Computed values

AgCu2Zr2 [P4/mbm, No. 127] by DFT (r2SCAN) → V/N 17.3 A^3/atom
AlCe3S7Zn [P63, No. 173] by DFT (r2SCAN) → energy separation to the next valence band of the same spin 0.00 eV, energy separation between the spin-up and spin-down valence-band maxima 1.27 eV
B2CsCuF8 [R-3, No. 148] by DFT (r2SCAN) → E_form -2.81 eV atom⁻¹
CoRu5Ta6 [C2/m, No. 12] by DFT (r2SCAN) → single-crystal elastic constant C44 83.2 GPa, single-crystal elastic constant C55 73.4 GPa, single-crystal elastic constant C66 104 GPa, single-crystal elastic constant C15 -20.9 GPa, single-crystal elastic constant C25 10.7 GPa, single-crystal elastic constant C35 7.0 GPa